{"compound": "Tl₃Cd₂NiF₉", "space_group": "#164", "method": "HSE", "calculated least direct gap [eV]": 4.88, "calculated band gap with spin-orbit coupling [eV]": 4.73}
{"compound": "Cs₂MnF₆", "space_group": "#225", "method": "HSE", "calculated least direct gap [eV]": 5.76}
{"compound": "LiTbO₂", "space_group": "#62", "method": "HSE", "remark": "4f levels left out", "calculated least direct gap [eV]": 6.25}
{"compound": "K₃Y₂TiS₆", "space_group": "#12", "method": "HSE", "calculated least direct gap [eV]": 2.25}
{"compound": "Th(NO₃)₂(OH)₂·2H₂O", "space_group": "#15", "method": "GW (G0W0 from r2SCAN)", "calculated least direct gap [eV]": 7.38, "quasiparticle weight at valence top": 0.79, "quasiparticle weight at conduction bottom": 0.81, "calculated band gap with spin-orbit coupling [eV]": 7.37, "calculated least direct gap with spin-orbit coupling [eV]": 7.37}
{"compound": "C16H10AgF6N4O2Sb", "space_group": "P-1", "method": "HSE", "calculated least direct gap [eV]": 3.94, "calculated band gap with spin-orbit coupling [eV]": 3.92, "calculated least direct gap with spin-orbit coupling [eV]": 3.92}
{"compound": "C₁₀H₈CoN₈O₂", "space_group": "#2", "method": "r2SCAN+rVV10", "calculated least direct gap [eV]": 1.44}
{"compound": "Rb₂BeSiTe₄", "space_group": "#70", "method": "r2SCAN+rVV10", "calculated least direct gap [eV]": 1.49, "calculated band gap with spin-orbit coupling [eV]": 1.35}
{"compound": "Ca₂YMoO₆", "space_group": "#14", "method": "HSE", "calculated least direct gap [eV]": 1.56}
{"compound": "ordered HfPtSn₀.₅Ge₀.₅", "space_group": "#6", "method": "HSE", "calculated least direct gap [eV]": 1.33, "calculated band gap with spin-orbit coupling [eV]": 1.23, "calculated least direct gap with spin-orbit coupling [eV]": 1.23}
{"compound": "CaAs2P", "space_group": "P-1", "method": "HSE", "calculated least direct gap [eV]": 0.26, "calculated band gap with spin-orbit coupling [eV]": 0.26, "calculated least direct gap with spin-orbit coupling [eV]": 0.26}
{"compound": "GdI₂", "space_group": "#194", "method": "HSE", "calculated least direct gap [eV]": 1.68, "calculated band gap with spin-orbit coupling [eV]": 0.89}